Computed values

r2SCAN+rVV10 gives Fr4RuO4 (I4/m) a m$_{e}$* (∥ ab) of 12 m_e. r2SCAN+rVV10 predicts that LaAg$_{3}$Se$_{3}$ (#148) has a m$_{e}$* (∥ ab) of 0.22 m_e and an electron m* (∥ c) of 0.20 m_e.